First-principles data

Task: estimate the r²SCAN+rVV10 result for HfS3 in P21/m.
Answer: net moment 0.0 μB/atom